First-principles data

Ba2PdHfO6 in Fm-3m, electrons; r²SCAN+SOC; max. power factor/τ (T = 300 K) 49 ×10¹⁰ W/(m K² s); max. power factor/τ (T = 600 K) 100 ×10¹⁰ W/(m K² s); max. power factor/τ (T = 900 K) 140 ×10¹⁰ W/(m K² s)
Ag2SeF6 in C2/m, electrons; HSE06+SOC; max. power factor/τ (T = 300 K) 15 ×10¹⁰ W/(m K² s); max. power factor/τ (T = 600 K) 36 ×10¹⁰ W/(m K² s); max. power factor/τ (T = 900 K) 48 ×10¹⁰ W/(m K² s)
V2O5 in Cmcm, holes; r²SCAN+SOC (remark: The holes are so heavy that they may hop rather than move in bands, which the calculation assumes); max. power factor/τ (T = 300 K) 23 ×10¹⁰ W/(m K² s); max. power factor/τ (T = 600 K) 26 ×10¹⁰ W/(m K² s); max. power factor/τ (T = 900 K) 27 ×10¹⁰ W/(m K² s)
ZnBeTe2 in Pmn21, holes; r²SCAN+SOC; max. power factor/τ (T = 300 K) 3.7 ×10¹⁰ W/(m K² s); max. power factor/τ (T = 600 K) 13 ×10¹⁰ W/(m K² s); max. power factor/τ (T = 900 K) 24 ×10¹⁰ W/(m K² s)
AgPt2S4 in P2/m, holes; HSE06+SOC; max. power factor/τ (T = 300 K) 4.7 ×10¹⁰ W/(m K² s); max. power factor/τ (T = 600 K) 12 ×10¹⁰ W/(m K² s); max. power factor/τ (T = 900 K) 19 ×10¹⁰ W/(m K² s)
BaAl2GeS6 in P1, holes; HSE06+SOC; max. power factor/τ (T = 300 K) 14 ×10¹⁰ W/(m K² s); max. power factor/τ (T = 600 K) 23 ×10¹⁰ W/(m K² s); max. power factor/τ (T = 900 K) 25 ×10¹⁰ W/(m K² s)
hexagonal perovskite BaNiO3, electrons; r²SCAN+U+SOC; max. power factor/τ (T = 300 K) 28 ×10¹⁰ W/(m K² s); max. power factor/τ (T = 600 K) 39 ×10¹⁰ W/(m K² s); max. power factor/τ (T = 900 K) 39 ×10¹⁰ W/(m K² s)
InGa3O6 in Cm, holes; r²SCAN+SOC; max. power factor/τ (T = 300 K) 22 ×10¹⁰ W/(m K² s); max. power factor/τ (T = 600 K) 37 ×10¹⁰ W/(m K² s); max. power factor/τ (T = 900 K) 43 ×10¹⁰ W/(m K² s)
CuBe2GaSe4 in I-42m, holes; HSE06+SOC; maximum S²σ/τ at 300 K for abs(S) ≥ 100 μV/K 8.4 ×10¹⁰ W/(m K² s)
BeSiAsP in Cc, holes; r²SCAN+SOC; max. power factor/τ (T = 300 K) 13 ×10¹⁰ W/(m K² s); max. power factor/τ (T = 600 K) 42 ×10¹⁰ W/(m K² s); max. power factor/τ (T = 900 K) 77 ×10¹⁰ W/(m K² s)
Cu2ZnGeSe2S2 in Pmn21, holes; r²SCAN+SOC (remark: The undoped crystal's own electrons and holes change the coefficient by 10 μV/K or more up to 10¹⁸ per cm³ at 600 K and up to 10¹⁹ at 900 K, and the second set's often at heavier doping and lower temperature too. Those values, of which some even have their sign reversed, hang on the gap, and on giving electrons and holes the same relaxation time. r2SCAN usually makes a gap too narrow. HSE06 gives these bands a gap of 1.45 eV); max. power factor/τ (T = 300 K) 6.4 ×10¹⁰ W/(m K² s); max. power factor/τ (T = 600 K) 20 ×10¹⁰ W/(m K² s); max. power factor/τ (T = 900 K) 35 ×10¹⁰ W/(m K² s)
CdBeTe2 in I-42d, electrons; HSE06+SOC; max. power factor/τ (T = 300 K) 17 ×10¹⁰ W/(m K² s); max. power factor/τ (T = 600 K) 55 ×10¹⁰ W/(m K² s); max. power factor/τ (T = 900 K) 100 ×10¹⁰ W/(m K² s)
Ag3Sc3ZrS8 in R-3m, electrons; HSE06+SOC; max. power factor/τ (T = 300 K) 23 ×10¹⁰ W/(m K² s); max. power factor/τ (T = 600 K) 56 ×10¹⁰ W/(m K² s); max. power factor/τ (T = 900 K) 77 ×10¹⁰ W/(m K² s)
half-Heusler YNiBi, electrons; HSE06+SOC; max. power factor/τ (T = 300 K) 20 ×10¹⁰ W/(m K² s); max. power factor/τ (T = 600 K) 50 ×10¹⁰ W/(m K² s); max. power factor/τ (T = 900 K) 84 ×10¹⁰ W/(m K² s)
Pt2CdZn in P4/mmm, holes; r²SCAN+SOC (remark: The undoped crystal's own electrons and holes change the coefficient by 10 μV/K or more up to 10²¹ per cm³ at 300 K, up to 10²¹ at 600 K and up to 10²¹ at 900 K, and the second set's often at heavier doping and lower temperature too. Those values hang on the overlap, and on giving electrons and holes the same relaxation time); max. power factor/τ (T = 300 K) 0.026 ×10¹⁰ W/(m K² s); max. power factor/τ (T = 600 K) 0.032 ×10¹⁰ W/(m K² s); max. power factor/τ (T = 900 K) 0.010 ×10¹⁰ W/(m K² s)
BaMg5Sb4 in P-3m1, holes; HSE06+SOC; maximum S²σ/τ at 300 K for abs(S) ≥ 100 μV/K 2.6 ×10¹⁰ W/(m K² s)
LaV3O9 in C2221, electrons; HSE06+SOC; max. power factor/τ (T = 300 K) 5.9 ×10¹⁰ W/(m K² s); max. power factor/τ (T = 600 K) 6.9 ×10¹⁰ W/(m K² s); max. power factor/τ (T = 900 K) 6.9 ×10¹⁰ W/(m K² s)
Cs2Li2TiO4 in P-1, electrons; r²SCAN+SOC; max. power factor/τ (T = 300 K) 3.4 ×10¹⁰ W/(m K² s); max. power factor/τ (T = 600 K) 8.1 ×10¹⁰ W/(m K² s); max. power factor/τ (T = 900 K) 12 ×10¹⁰ W/(m K² s)
YAlSi in Cmcm, holes; r²SCAN+SOC (remark: The undoped crystal's own electrons and holes change the coefficient by 10 μV/K or more up to 10²¹ per cm³ at 300 K, up to 10²¹ at 600 K and up to 10²¹ at 900 K, and the second set's often at heavier doping and lower temperature too. Those values hang on the overlap, and on giving electrons and holes the same relaxation time. r2SCAN can close a real gap); max. power factor/τ (T = 300 K) 0.70 ×10¹⁰ W/(m K² s); max. power factor/τ (T = 600 K) 2.0 ×10¹⁰ W/(m K² s); max. power factor/τ (T = 900 K) 3.2 ×10¹⁰ W/(m K² s)
Ag3GeF7 in Cm, electrons; r²SCAN+SOC; max. power factor/τ (T = 300 K) 3.2 ×10¹⁰ W/(m K² s); max. power factor/τ (T = 600 K) 8.9 ×10¹⁰ W/(m K² s); max. power factor/τ (T = 900 K) 16 ×10¹⁰ W/(m K² s)
Ga2Te3 in Imm2, electrons; HSE06+SOC; max. power factor/τ (T = 300 K) 15 ×10¹⁰ W/(m K² s); max. power factor/τ (T = 600 K) 50 ×10¹⁰ W/(m K² s); max. power factor/τ (T = 900 K) 90 ×10¹⁰ W/(m K² s)
CdZnGe2P4 in I-4, electrons; r²SCAN+SOC; maximum S²σ/τ at 300 K for abs(S) ≥ 100 μV/K 5.6 ×10¹⁰ W/(m K² s); maximum S²σ/τ at 600 K for abs(S) ≥ 100 μV/K 49 ×10¹⁰ W/(m K² s)
SnO(SO4) in C2/c, electrons; r²SCAN+SOC; max. power factor/τ (T = 300 K) 3.3 ×10¹⁰ W/(m K² s); max. power factor/τ (T = 600 K) 9.0 ×10¹⁰ W/(m K² s); max. power factor/τ (T = 900 K) 16 ×10¹⁰ W/(m K² s)
NaClO4·2H2O in P-1, electrons; HSE06+SOC; max. power factor/τ (T = 300 K) 3.2 ×10¹⁰ W/(m K² s); max. power factor/τ (T = 600 K) 8.8 ×10¹⁰ W/(m K² s); max. power factor/τ (T = 900 K) 16 ×10¹⁰ W/(m K² s)
PbZrO3 in Amm2, holes; HSE06+SOC; maximum S²σ/τ at 300 K for abs(S) ≥ 100 μV/K 3.5 ×10¹⁰ W/(m K² s); maximum S²σ/τ at 600 K for abs(S) ≥ 100 μV/K 27 ×10¹⁰ W/(m K² s)
BeP2 in P21/c, holes; HSE06+SOC; max. power factor/τ (T = 300 K) 11 ×10¹⁰ W/(m K² s); max. power factor/τ (T = 600 K) 23 ×10¹⁰ W/(m K² s); max. power factor/τ (T = 900 K) 36 ×10¹⁰ W/(m K² s)
BaGe2As2 in P42mc, electrons; HSE06+SOC; maximum S²σ/τ at 300 K for abs(S) ≥ 100 μV/K 10 ×10¹⁰ W/(m K² s)
AgInTeSe in Cc, electrons; HSE06+SOC; max. power factor/τ (T = 300 K) 1.1 ×10¹⁰ W/(m K² s); max. power factor/τ (T = 600 K) 3.1 ×10¹⁰ W/(m K² s); max. power factor/τ (T = 900 K) 5.6 ×10¹⁰ W/(m K² s)
Ca2(BO3)Cl in P21/c, holes; r²SCAN+SOC (remark: The holes are so heavy that they may hop rather than move in bands, which the calculation assumes); max. power factor/τ (T = 300 K) 8.9 ×10¹⁰ W/(m K² s); max. power factor/τ (T = 600 K) 12 ×10¹⁰ W/(m K² s); max. power factor/τ (T = 900 K) 11 ×10¹⁰ W/(m K² s)
AgAsS in Pnma, electrons; HSE06+SOC; maximum S²σ/τ at 300 K for abs(S) ≥ 100 μV/K 14 ×10¹⁰ W/(m K² s)
skutterudite RhSb3, holes; r²SCAN+SOC (remark: The undoped crystal's own electrons and holes change the coefficient by 10 μV/K or more up to 10¹⁸ per cm³ at 300 K, up to 10¹⁹ at 600 K and up to 10¹⁹ at 900 K, and the second set's often at heavier doping and lower temperature too. Those values hang on the gap, and on giving electrons and holes the same relaxation time. HSE06 gives these bands a gap of 0.09 eV); max. power factor/τ (T = 300 K) 0.81 ×10¹⁰ W/(m K² s); max. power factor/τ (T = 600 K) 3.0 ×10¹⁰ W/(m K² s); max. power factor/τ (T = 900 K) 9.4 ×10¹⁰ W/(m K² s)
BaAgScF6 in P-31c, holes; r²SCAN+SOC (remark: The holes are so heavy that they may hop rather than move in bands, which the calculation assumes); max. power factor/τ (T = 300 K) 0.90 ×10¹⁰ W/(m K² s); max. power factor/τ (T = 600 K) 0.63 ×10¹⁰ W/(m K² s); max. power factor/τ (T = 900 K) 0.45 ×10¹⁰ W/(m K² s)